Simulation summary

BEEF-vdW run on Rb2GeF2Cl4 [C2/m] finished: mean atomic volume = 27 Å3/atom
AM05 run on LaAlBr6 [Fm-3m] finished: mean atomic volume = 39 Å3/atom